First-principles data

The reaction Si(nPr)Cl3 → SiC3H7Cl2* + Cl* (Si(nPr)Cl3 = trichloro(propyl)silane) on bare TiN(100) (1.16 nm² cell) was studied in rev-vdW-DF2//r²SCAN+rVV10 (remark: not checked against measurements), where its energy change of reaction from isolated reactants to adsorbed products equals -2.23 eV.
the step CH$_3$CH$_2$OH* + F* → CH$_3$CH$_2$O* + HF* on Mo(110) with a preadsorbed F coverage of 10.7 nm⁻² (surface cell area 1.12 nm²) was studied in optB88-vdW//rev-vdW-DF2 (remark: the same calculation in rev-vdW-DF2 missed its lab check on clean surfaces' barriers; an adsorbed state may be short-lived; the layer has a lower arrangement that the search missed), where its transition-state energy relative to the separately adsorbed products equals 0.77 eV.
Within B2GP-PLYP-D3(BJ)//ωB97X-D3(BJ), the gas-phase dissociative ionization e⁻ + SiMe2Cl2 → SiMe2Cl⁺ + Cl + 2 e⁻ (remark: not checked against measurements) is found to have a thermodynamic threshold (T = 0 K) of 11.54 eV.
The reaction RuCpEt(CO)2 → RuC9H10O2* (in which the surface's Si-N bond parts; RuCpEt(CO)2 = dicarbonyl(cyclopentadienyl)(ethyl)ruthenium) at a full inhibitor layer of acetylacetone (enol) (bound by Hacac + NH2* → C5H7O2* + NH3; 3.4 per nm²), less one molecule per cell, on non-crystalline Si$_3$N$_4$ with 4.3 surface NH$_2$ and 4.3 surface NH per square nanometer (1.16 nm² supercell) was studied in r²SCAN+rVV10 (remark: not checked against measurements; its edge-sharing tetrahedra may be unusually reactive; one patch of a glass that a learned potential made; the slab has a lower form), where its E$_{TS}$ − E(separated reactants) equals 1.32 eV, its activation barrier from the adsorbed state equals 2.17 eV, its ΔE‡ shift of the TS level by the inhibitor (inhibited − uninhibited, best site on each) equals 0.96 eV and its energy change of reaction from isolated reactants to adsorbed products equals 0.71 eV.
Within r²SCAN ΔSCF on r²SCAN+rVV10 geometries, a surface W atom (bonded to 10 W, and to Cl of the adsorbate; level with the adsorbate-free surface's top heavy atom; one of 3 alike) beside reacted SiMe3Cl (split into C3H9Si (on W) and Cl (on W)) on bare W(110) (coverage 0.88 per nm²) (remark: its lab check passed, but had no case like this; other products may be lower) is found to have a binding energy of the W 4f7/2 photoemission line (zero at the Fermi level, calibrated using one measured line) of 31.23 eV, a W 4f7/2 CLS relative to the substrate component of -0.16 eV, a W 4f7/2 core-level shift excluding final-state screening, relative to the same line of the substrate of 0.02 eV and a final-state component of the W 4f7/2 CLS (referenced to the substrate line) of -0.18 eV.
α-Ta$_3$Ge (r²SCAN geometry) was studied in r²SCAN + Boltzmann transport with a constant mean free path (remark: not checked against measurements), where its [ρ(B) − ρ(0)]/ρ(0) (orbital, B ⊥ J, mean of three axes, Bλ = 100 T nm) equals 4.7 %, its [ρ(B) − ρ(0)]/ρ(0) (orbital, B ⊥ J, mean of three axes, Bλ = 1000 T nm) equals 120 %, its longitudinal orbital MR (three-axis average, field × mean free path = 100 T nm) equals 1.5 % and its longitudinal orbital MR (three-axis average, field × mean free path = 1000 T nm) equals 26 %.
perovskite-type SrTiO$_3$ ((111) film clamped to the lattice of SrIrO3, space group Cc, pseudocubic axes a ≤ b ≤ c, single domain at 0 K and fixed strain) was studied in GGA-PBEsol (remark: the same calculation in r2SCAN+rVV10 missed its lab check; functionals disagree over twofold along one direction; functionals disagree on how polar it is; the cell is polar, so this may be a frozen ferroelectric's response; its symmetry isn't settled; omits the quantum motion that keeps real SrTiO3 non-polar), where its smallest principal static dielectric constant ε$_s$,min equals 119, its intermediate principal value of the static permittivity tensor equals 164 and its largest principal component of the total (electronic + ionic) static dielectric tensor equals 433.
a neutral V atom interacting with a neutral Os atom in vacuum (pair energy minus the sum of the isolated-atom energies, lowest state found) was studied in scalar-relativistic LDA (remark: not checked against measurements), where its interaction energy at a separation of 0.7 Å equals 668.1 eV, its interaction energy at a separation of 0.8 Å equals 373.6 eV and its interaction energy at a separation of 0.9 Å equals 212.7 eV.
Within r²SCAN, an O atom (bonded to 1 Ga and 3 Zn; 3.71 Å from the defect) at interstitial H (charge +1; as a hydroxyl; nearest metals Zn at 2.3 Å, Ga at 2.5 Å, Zn at 2.6 Å, Ga at 2.7 Å and Zn at 3.4 Å) in amorphous form of InGaZnO$_4$ (remark: such values missed their lab check; a learned potential made the glass) is found to have a ¹⁷O QCC (C_Q) of -2.45 MHz and an asymmetry parameter of the nuclear quadrupole interaction of 0.62.
Within rev-vdW-DF2, CH$_3$NH/γ-TiAl(110) (Al-terminated) is found to have a minimum bond length from adsorbed-species nitrogen to surface aluminum of 1.99 Å, a C-H bond length of the adsorbed species of 1.10 Å, a C-N bond length of the adsorbed species of 1.49 Å and a N-H bond length of the adsorbed species of 1.03 Å.
A Ta atom (bonded to 5 N) of intact adsorbed Ta(NMe2)5 on Ru(0001), with a quarter layer of O in hcp hollows (2×2) (coverage 0.99 per nm²) was studied in r²SCAN ΔSCF on r²SCAN+rVV10 geometries (remark: its lab check passed, but had no case like this; its calibration, in a metal, may not carry over; less sure for a transition metal in a compound), where its binding energy of the Ta 4f7/2 photoemission line (zero at the Fermi level, calibrated using one measured line) equals 24.53 eV.
gaseous In(allyl)2⁺ (singlet, cation of: bis(allyl)indium) was studied in ωB97X-D3(BJ), where its zero-point energy equals 3.824 eV.
Within r²SCAN molecular dynamics, a PKA on the Si sublattice of elemental silicon (space group Fd$\bar{3}$m) (E$_{PKA}$ = 24.8 eV, one run, T = 0 K, 144 atoms, CN = 4 (Si), initial velocity along [-1 0.03 0.54], 40° off the PKA→bonded neighbor vector, impact parameter b = 1.1 Å to Si 3.7 Å ahead) is found to have a primary knock-on atom (PKA) kinetic energy E$_k$ at a simulation time of 36.75 fs of 0.71 eV, a primary knock-on atom (PKA) kinetic energy E$_k$ at a simulation time of 55.16 fs of 0.15 eV and a primary knock-on atom (PKA) kinetic energy E$_k$ at a simulation time of 83.64 fs of 0.04 eV.
the gas-phase dissociation Mo(iPrCp)H⁺ → MoH + iPrCp⁺ (rearranged) was studied in ωB97M-V//ωB97X-D3(BJ) (remark: not checked against measurements; a ground state's spin is unsure), where its dissociation energy at 0 K equals 4.11 eV.
Al(N(CH$_3$)$_2$)3(ads) on Al$_3$Ta(110) (Al termination) was studied in r²SCAN+rVV10//rev-vdW-DF2 (remark: the same calculation in rev-vdW-DF2 missed its lab check), where its adsorption energy E$_{ads}$ (negative = bound) equals -3.16 eV and its formation energy ΔE$_f$ with respect to solid aluminum and gaseous CH$_4$, NH$_3$ and H$_2$ equals 2.56 eV.
Within transition-state theory on ωB97M-V//r²SCAN+rVV10, the reaction O-H* + HfCp2Me2 → O-Hf(C5H5)2Me* + CH4 (HfCp2Me2 = bis(cyclopentadienyl)dimethylhafnium) at a full inhibitor layer of (dimethylamino)trimethylsilane (bound by SiMe3(NMe2) + H* → SiC3H9* + C2H7N; 2.5 per nm²), less one molecule per cell, on OH-terminated amorphous HfO$_2$ (6.7 OH nm⁻²) (in-plane cell area 1.19 nm², pressure of the gas 10 Pa) (remark: not checked against measurements; one patch of a glass that a learned potential made; with estimated vibrations) is found to have a common logarithm of the net per-site reaction rate in s⁻¹ at 150 °C, competition from other reactions ignored of -5.5, a common logarithm of the net per-site reaction rate in s⁻¹ at 250 °C, competition from other reactions ignored of -4.8 and a common logarithm of the net per-site reaction rate in s⁻¹ at 350 °C, competition from other reactions ignored of -4.4.
Within B3LYP-D4/C-PCM, the reaction intermediate for cleavage of the Al–O bond in Al(OH)$_2$(H$_2$O)-OAl(OH)$_2$(H$_2$O) (Al$_2$O$_3$ cluster model) by H$_2$SO$_4$ in aqueous solution (3 further explicit waters, etchant at 1 mol/L, its parts already together, a path on which the metal first binds the new group; at this point: with the bond whole and a new group other than water on the metal) is found to have a distance between the central Al and the leaving O of 1.866 Å.
Within HSE06 on r²SCAN+rVV10 geometries, m-phase HfO$_2$ (P21/c) with a tellurium content of 12.5% of all cations (σ = 0, single SQS configuration, Hf$_{28}$Te$_4$O$_{64}$) (remark: not checked against measurements) is found to have a calculated bandgap (counting any defect levels) of 4.27 eV.
Ru$_\text{Ge}$ in α-germanium(II) selenide was studied in DD-RSH-CAM (remark: less sure for a partly filled d or f shell; a charge may not be stable), where its (0/−) thermodynamic transition level above the valence band edge equals 1.00 eV, its (0/−) thermodynamic transition level below the conduction band edge equals 0.30 eV, its (−/2−) thermodynamic transition level above the valence band edge equals 1.13 eV and its (−/2−) thermodynamic transition level below the conduction band edge equals 0.16 eV.
Within r²SCAN, halite-structured GaN with a cation-site Mg occupancy of 6.25% and compensating nitrogen vacancies making up 2.08% of the N sublattice (σ = 0, single SQS configuration, Ga$_{45}$Mg$_3$N$_{47}$) (remark: the same calculation in HSE06 missed its lab check) is found to have a calculated bandgap (counting any defect levels) of 1.01 eV.
the aqueous oxidation of the Ge-Si bond of GeHF2-SiH3 (a cluster model of SiGe) by H2O2 (3 further explicit waters, etchant at 1 mol/L, multistep oxidation) was studied in ωB97M-V/C-PCM//B3LYP-D4 (remark: this method missed its lab check; the change with temperature is unreliable; ωB97M-V's barriers for Ge and SiGe are far above those from measured etch rates), where its log10 of the reaction rate per bond in 1/s from the Eyring equation at 80 °C with 1 M etchant equals -1.1.
The reaction O-H* + Ru(EtCp)2 → O-Ru(EtCp)* + EtCpH (Ru(EtCp)2 = bis(ethylcyclopentadienyl)ruthenium) at a full inhibitor layer of trimethoxy(propyl)silane (bound by Si(nPr)(OMe)3 + H* → SiC5H13O2* + CH4O; 2.8 per nm²) on OH-terminated amorphous SiO$_2$ (4.1 OH nm⁻²) (1.45 nm² supercell) was studied in rev-vdW-DF2//r²SCAN+rVV10 (remark: not checked against measurements; from a constrained structure, not a true saddle; one patch of a glass that a learned potential made; the slab has a lower form), where its E$_{TS}$ − E(separated reactants) equals 6.38 eV and its activation barrier from the adsorbed state equals 6.96 eV.
Within RPBE//rev-vdW-DF2, a layer of adsorbed CH3C(NCH3)2 on the Ni/Si-terminated NiSi(111) slab (1.54 nm² cell, Me-amd: N,N'-dimethylacetamidinate) (remark: not checked against measurements; a forced packing, past saturation) is found to have an adlayer formation energy per adsorbate at 4.5 nm⁻², from CH$_4$(g), NH$_3$(g) and H$_2$(g) of 6.66 eV.
Within r²SCAN+rVV10, the removal of one surface atom as PtH(g) on H-covered Pt(111) at a coverage of 15.0 H atoms/nm², starting from the clean surface (0.80 nm² surface cell) (remark: not checked against measurements; a rebuilt layer, which a real surface needn't reach; an upper bound) is found to have a ΔE$_{removal}$ at the most favorable site found, with any ligands drawn from the surface of 6.29 eV.